Calculated properties

The reaction O-ZrI3* + H2O → O-ZrI2(OH)* + HI (co-reactant's ligand exchange; following O-H* + ZrI4 → O-ZrI3* + HI; the grafted Zr is bonded to one O and one OH of the surface) on α-cristobalite SiO2(101) with 4.9 single silanols per nm² (1.63 nm² cell) was studied in r²SCAN+rVV10 (remark: includes a rearrangement of the surface), where its zero-point correction to the adsorption energy before reaction equals 0.09 eV.